Simulation summary

Formula  Space group  System  Functional  Remark  ΔHf [eV atom⁻¹]
BaSr2Ti3O9  P4/mmm  -  AM05  -  -3.37
tetragonal Cu2 Ge1 Pb1 Se4  I-4, tetragonal  -  PBE  -  -0.23
Ga2CS  R3m  -  PBEsol  -  -0.03
monoclinic Hf1 O8 Ti1 V2  Pm, monoclinic  -  PBE  doubtful: it includes the strain energy of another functional's geometry  -2.74
MgSn3S4  R-3m  -  PBE  -  -0.61
orthorhombic ordered Al0.5In0.5N  Pmma, orthorhombic  -  MACE-MPA-0 (machine-learned potential)  doubtful: it includes the strain energy of another functional's geometry  -0.19
rhombohedral Al1 B1 P2  R3m, rhombohedral  -  PBE  -  -0.23
tetragonal La2 O6 Pd1 Si1  P4/mmm, tetragonal  -  PBE  -  -2.34
orthorhombic Al1 Ga1 Lu1 N3  Imm2, orthorhombic  -  PET-OMAD-S (machine-learned potential)  -  -0.95
Mo2SSe3  P3m1  -  MS2  doubtful: it includes the strain energy of another functional's geometry  -0.73
monoclinic C1 N4 Ta2 V3  Cm, monoclinic  -  PET-MAD-S 1.6 (machine-learned potential)  -  -1.18
GdIrRh2Ge2  Imma  -  PBE+U  -  -0.75
trigonal Al1 B2 Ga1 N4  P3m1, trigonal  -  LDA  -  -1.07
monoclinic B1 In1 N1 Sb1  Cm, monoclinic  -  PBE  -  0.41
cubic Rh13 V4 Y6  Im-3m, cubic  -  PBE  -  -0.55
monoclinic Al2 B6 Ni1  C2/m, monoclinic  -  PBEsol  -  -0.04
tetragonal Al1 Bi1 La2 O6  P4/mmm, tetragonal  -  PBE  doubtful: it includes the strain energy of another functional's geometry  -2.32
CsScOS  Pmm2  -  PW91  doubtful: it includes the strain energy of another functional's geometry  -2.04
hexagonal Al4 N3 P1  P-6m2, hexagonal  -  PET-OMat-S+D3(BJ) (machine-learned potential)  -  -0.13
CuGaSeTe  I4mm  -  PET-MAD-S 1.6 (machine-learned potential)  doubtful: it includes the strain energy of another functional's geometry  -0.11
Pt1 Se2 Te2 Zr1  -  isolated sheet  SCAN  doubtful: it includes the strain energy of another functional's geometry  -0.84
hexagonal Ag2 Ba2 C1 S1  P-6m2, hexagonal  -  PET-MAD-S 1.6 (machine-learned potential)  -  -0.19
LiCoOsO4  P4122  -  PBE+U  -  -1.60
HfSeTe  P-6m2  -  LDA  -  -0.91